Computed values

formula	space group	system	functional	remark	result
NaAlP2SeS5	P1	-	rVV10	doubtful	directionally averaged hole effective mass (harmonic mean) 1.302 m_e
ordered Rb0.5K0.5TlIn2Te2	C2/m	-	PBEsol	-	ΔEf -0.35 eV/atom
ordered In0.5Al0.5P0.5Sb0.5	R3m	-	HSE06	-	calculated VBM–CBM gap 0.34 eV
YSH	P6_3/mmc	with the lattice vectors of CeSH	PBEsol	-	mean nearest-neighbour (NN) spacing 2.457 Å; average distance from the Y site to its 3 nearest neighbors 2.241 Å